Computed values

We ran transition-state theory on optB88-vdW//r2SCAN+rVV10 on the reaction [C4H9O3P]H* + Hf(NMe2)4 → [C4H9O3P]Hf(NMe2)3* + HNMe2 (Hf(NMe2)4 = tetrakis(dimethylamido)hafnium) at a full inhibitor layer of butylphosphonic acid (bound by BuPO3H2 + OH* → PC4H10O3* + H2O; 0.7 per nm²) on methylated amorphous SiO$_2$ with 2.8 Si-CH$_3$/nm² and 1.4 OH/nm² (model of SiOCH) (1.45 nm² supercell, gas pressure 10 Pa) (remark: not checked against measurements; from a constrained structure, not a true saddle; one patch of a glass that a learned potential made; the slab may have a lower form; with estimated vibrations) and found that its lg(r$_{net}$ / s⁻¹) per site, competing pathways excluded, T = 150 °C is 4.1, its lg(r$_{net}$ / s⁻¹) per site, competing pathways excluded, T = 250 °C is 4.1 and its lg(r$_{net}$ / s⁻¹) per site, competing pathways excluded, T = 350 °C is 3.9.
We ran transition-state theory on r2SCAN+rVV10 on the reaction OH* + EtOH → OEt* + H2O (EtOH = ethanol) on TiN(111) ending in a complete oxygen layer at the would-be nitrogen sites, with every third O atom bonded to H (0.93 nm² supercell, gas pressure 10 Pa) (remark: this method missed its lab check on sticking probabilities) and found that its lg(r$_{net}$ / s⁻¹) per site, competing pathways excluded, T = 150 °C is -18.5, its lg(r$_{net}$ / s⁻¹) per site, competing pathways excluded, T = 250 °C is -15.0, its lg(r$_{net}$ / s⁻¹) per site, competing pathways excluded, T = 350 °C is -12.6 and its lg(r$_{net}$ / s⁻¹) per site, competing pathways excluded, T = 450 °C is -10.9.
When the reaction Ru(tmm)(CO)3 → Ru(tmm)(CO)2* + CO (Ru(tmm)(CO)3 = tricarbonyl(trimethylenemethane)ruthenium) at a full inhibitor layer of acetylacetone (enol) (bound by Hacac + OH* → C5H7O2* + H2O; 3.6 per nm²), less one molecule per cell, on amorphous Al2O3 with 7.2 OH per nm² (1.11 nm² cell, gas at 10 Pa) is calculated with transition-state theory on HSE06-D3(BJ)//r2SCAN+rVV10 (remark: not checked against measurements; an unconfirmed saddle; one patch of a glass that a learned potential made; the slab has a lower form; with estimated vibrations), the lg(r$_{net}$ / s⁻¹) per site, competing pathways excluded, T = 150 °C is -22.6, the lg(r$_{net}$ / s⁻¹) per site, competing pathways excluded, T = 250 °C is -18.4 and the lg(r$_{net}$ / s⁻¹) per site, competing pathways excluded, T = 350 °C is -15.4.
When the reaction C4H12NOSi* + H2 → C4H13NOSi + H* at a full inhibitor layer of bis(dimethylamino)dimethylsilane (bound by SiMe2(NMe2)2 + H* → SiC4H12N* + C2H7N; 1.4 per nm²) on Cu$_2$O(100) with 5.6×10¹⁴ cm⁻² bridging OH (copper native oxide model) (1.43 nm² supercell, gas pressure 10 Pa) is calculated with transition-state theory on rev-vdW-DF2//r2SCAN+rVV10 (remark: r2SCAN+rVV10 missed its lab check on layers' densities and losses), the lg(r$_{net}$ / s⁻¹) per site, competing pathways excluded, T = 150 °C is -8.5, the lg(r$_{net}$ / s⁻¹) per site, competing pathways excluded, T = 250 °C is -6.4, the lg(r$_{net}$ / s⁻¹) per site, competing pathways excluded, T = 350 °C is -4.9 and the lg(r$_{net}$ / s⁻¹) per site, competing pathways excluded, T = 450 °C is -3.9.